When matlockite-type BaFBr is calculated with PBEsol, the static dielectric constant is 9.1.
We ran LDA on WVS2Se2 in P3m1 and found that its calculated band gap is 0.00 eV.